First-principles data

1. initially bare MgO(100), after replacing 11.4 O per nm² by 2 F each, 1.41 nm² cell: r²SCAN+rVV10 (remark: a rebuilt layer, which a real surface needn't reach; from a provisional projection; the slab may be too thin) bond-averaged F–Mg ICOHP for added F with 3-fold Mg coordination and at least one bonded Mg more than 0.6 Å above it -1.20 eV, mean ICOBI per F–Mg bond for added F coordinated to 3 Mg and lying more than 0.6 Å below at least one of them 0.10